With r2SCAN, we obtain for the (110) surface of Y3Ru2Zn [P4/mmm] (7.2 Å film) an electron work function of 3.73 eV.